Simulation summary

| formula | space group | case | theory | remark | result |
|---|---|---|---|---|---|
| CaP2O4H4 | C2/c, monoclinic | point defect N_O (2-fold site), substituted fraction x = 1/16 | LDA | - | net spin moment of the cell 1 μB; largest spin moment on one atom 0.776 μB |
| NaBaHfNbO6 | F-43m | W substituting for Nb, 1 in 4 | PBEsol | doubtful: two programs disagree under PBEsol | net spin moment of the cell 0.325 μB |
| Na2Ga2O2SSe | Pm, monoclinic | point defect Pb_Na (4-fold site), substituted fraction x = 1/8 | r2SCAN | - | net spin moment of the cell 1 μB |
| CsScCdBr6 | P312 | Se substituting for Br, 1 in 18 | r2SCAN | - | net spin moment of the cell 1 μB; largest spin moment on one atom 0.647 μB |
| NaMgIrH6 | F-43m, cubic | point defect V_H[0], supercell of 36 atoms | LDA | doubtful: the moment doesn't fit the electron count, so bands are partly filled on this k-mesh | net spin moment of the cell 0.851 μB; largest spin moment on one atom 0.228 μB |
| MgBeSi2P4 | I-4, tetragonal | point defect In_Si (site 1 of 2), substituted fraction x = 1/10 | DD-r2SCANH | doubtful | net spin moment of the cell 0.500 μB; largest spin moment on one atom 0.040 μB |
| rhombohedral LaGaO3 | R-3c | neutral Ga vacancy, 30-atom cell | PBEsol+D3 | - | net spin moment of the cell 3 μB; largest spin moment on one atom 0.402 μB |
| Zn2Ti3O8 | C2/m, monoclinic | point defect V_Ti[0] (site 1 of 2), supercell of 26 atoms | B3PW91 | - | net spin moment of the cell 4 μB; largest spin moment on one atom 0.614 μB |
| Bi3InO6 | R-3 | Zn substituting for In (site 2 of 2), 1 in 4 | r2SCAN+rVV10 | - | net spin moment of the cell 0.981 μB; largest spin moment on one atom 0.074 μB |
| UBi2O6 | P-3m1, trigonal | point defect Pb_Bi, substituted fraction x = 1/8 | PBEsol | - | net spin moment of the cell 0.999 μB; largest spin moment on one atom 0.150 μB |
| CsSc2F7 | Cmmm, orthorhombic | point defect Ti_Sc, substituted fraction x = 1/8 | PBEsol+U | - | net spin moment of the cell 1 μB; largest spin moment on one atom 0.723 μB |
| TiVO4 | Pca2_1, orthorhombic | point defect Fe_V, substituted fraction x = 1/8 | r2SCAN | - | net spin moment of the cell 11 μB; largest spin moment on one atom 3.989 μB |